Simulation summary

formula & symmetry & method & result & measured \\
\hline
rhombohedral MgZrO$_{3}$ (magnesium zirconium trioxide) & R3c, no. 161 & DFT (r2SCAN) & density ρ 4.74 g/cc; energy relative to competing phases 49 meV per atom; E$_{coh}$ 6.56 eV atom⁻¹ & - \\
scheelite-type barium molybdate(VI) & - & DFT (r2SCAN) & density ρ 4.91 g/cc; energy relative to competing phases -116 meV per atom; E$_{coh}$ 5.93 eV atom⁻¹ & density = 4.87 g/cm³ (scheelite, X-ray density, X-ray diffraction) \\
tetragonal LaTh & P4/mmm, no. 123 & r2SCAN+rVV10 & density ρ 9.41 g/cc; energy relative to competing phases 63 meV per atom; E$_{coh}$ 5.23 eV atom⁻¹; Fermi-level density of states 1.57 per eV per atom & - \\
rhombohedral SnP$_{2}$S$_{6}$ & R3, no. 146 & r2SCAN+rVV10 & density ρ 3.04 g/cc; energy relative to competing phases -48 meV per atom; E$_{coh}$ 3.60 eV atom⁻¹ & - \\
tetragonal SrZn$_{2}$Sb$_{2}$ & I4/mmm, no. 139 & DFT (r2SCAN) & density ρ 5.83 g/cc; energy relative to competing phases 86 meV per atom; E$_{coh}$ 2.49 eV atom⁻¹; Fermi-level density of states 0.03 per eV per atom & - \\
CdZn3S4 & P-43m & r2SCAN+rVV10 & density ρ 4.39 g/cc; energy relative to competing phases 17 meV per atom; E$_{coh}$ 3.24 eV atom⁻¹ & - \\
trigonal Sc$_{9}$Ga$_{3}$O$_{2}$ & P$\bar{3}$m1, no. 164 & DFT (r2SCAN) & density ρ 4.31 g/cc; energy relative to competing phases 23 meV per atom; E$_{coh}$ 4.87 eV atom⁻¹; Fermi-level density of states 0.51 per eV per atom & - \\
orthorhombic CaRhIn$_{4}$ & Pmma, no. 51 & DFT (r2SCAN) & density ρ 7.24 g/cc; energy relative to competing phases -7 meV per atom; E$_{coh}$ 3.37 eV atom⁻¹; Fermi-level density of states 0.21 per eV per atom & - \\
Sr4ZrN4 & P-1 & DFT (r2SCAN) & density ρ 4.65 g/cc; energy relative to competing phases -50 meV per atom; E$_{coh}$ 4.69 eV atom⁻¹ & - \\
orthorhombic In$_{2}$TiO$_{5}$ (indium titanate) & Pnma, no. 62 & DFT (r2SCAN) & density ρ 6.23 g/cc; energy relative to competing phases 0 meV per atom; E$_{coh}$ 5.36 eV atom⁻¹ & density = 6.25 g/cm³ (measured density) \\
Ba2MnO4 & I4/mmm & DFT (r2SCAN) & density ρ 6.41 g/cc; energy relative to competing phases 30 meV per atom; E$_{coh}$ 5.32 eV atom⁻¹ & - \\
orthorhombic SrCa$_{2}$Ga$_{2}$Si$_{2}$ & Immm, no. 71 & DFT (r2SCAN) & density ρ 3.51 g/cc; energy relative to competing phases -3 meV per atom; E$_{coh}$ 3.61 eV atom⁻¹; Fermi-level density of states 0.23 per eV per atom & - \\